First-principles data

the rutile phase of TiO₂ ((101) film strained 50% of the way to the lattice of MoO2, space group P1, the ideal rutile cell's axes) was studied in r2SCAN+rVV10 (remark: not checked against measurements; its symmetry isn't settled; undoped rutile TiO2 comes out much too soft), where its average a-axis polar displacement of titanium atoms equals 0.001 Å, its site-averaged Ti polar displacement δb equals 0.000 Å, its mean Ti polar displacement along the c axis equals 0.000 Å and its ionic polarization P_ion (nominal charges) equals 0.2 μC/cm². Within DFT (LDA), Ba₃Ti₂O₇ (Ruddlesden-Popper) ((001) film at +2% biaxial strain, space group Fmm2, the ideal Ruddlesden-Popper cell's axes a ≤ b) (remark: not checked against measurements) is found to have an average a-axis polar displacement of titanium atoms of 0.115 Å, a site-averaged Ti polar displacement δb of 0.115 Å and a mean Ti polar displacement along the c axis of 0.000 Å.